- CH3CH2OH* dissociation into CH2CH2OH* + H* on the Ir(111) surface at an acac coverage of 3.1 nm⁻², 1.61 nm² cell, acac: acetylacetonate: r2SCAN+rVV10//rev-vdW-DF2 (remark: the same calculation in rev-vdW-DF2 missed its lab check on clean surfaces' barriers; the layer has a lower arrangement that the search missed; the layer rearranges into a higher form than its reference, and a lower one may exist; the search may have missed a lower arrangement of the layer) transition-state energy relative to the adsorbed reactant 1.10 eV, transition-state energy referenced to the vapour-phase reactant 0.37 eV
- chd* → cyclo[CH2CHCHCHCHCH]* + H* over molybdenum (110) precovered with 5.3 bromine atoms per nm², 1.12 nm² cell, chd: 1,3-cyclohexadiene: rev-vdW-DF2 (remark: this method missed its lab check on clean surfaces' barriers; the layer rearranges into a higher form than its reference, and a lower one may exist) transition-state energy relative to the adsorbed reactant 0.23 eV, change in transition-state energy from the clean surface, with both energies relative to the gas 1.25 eV
- RuF5* → RuF4* + F* on Ru(0001) with 11.8 × 10¹⁴ F atoms/cm² present beforehand, in-plane cell area 1.02 nm²: optB88-vdW//rev-vdW-DF2 (remark: the same calculation in rev-vdW-DF2 missed its lab check on clean surfaces' barriers; an adsorbed state may be short-lived; the barrier may be too high, as the path starts above the reactants' lowest state) transition-state energy relative to the adsorbed reactant 0.84 eV